Computed values

Q: What does HISS give for a neutral calcium antisite on the palladium site (site 2 of 2) in CaYPd$_{6}$ intermetallic (P$\bar{6}$m2, #187) (supercell size: 24 atoms)?
A: The average DOS within approximately ±0.4 eV of the Fermi level is 0.215 states/eV per atom.